Calculated properties

* interstitial H near the interface of SiO2 on Si0.5Ge0.5(001) strained to Si, 1.1 Å into the amorphous SiO2 from interface 2, bonded to 1 O at charge +1, bonded to 1 Si at charge -1: HSE06 (remark: one site in one model; its rebonding leaves an atom further out short of a bond; this method missed its lab check; includes rebonding) vertical trap level above E_V of Si0.5Ge0.5, charge state 0 → -1 0.65 eV, structural relaxation energy after vertical charging, q = 0 to q = -1 0.35 eV, configuration coordinate displacement ΔQ for the 0/-1 transition 3.9 amu^½ Å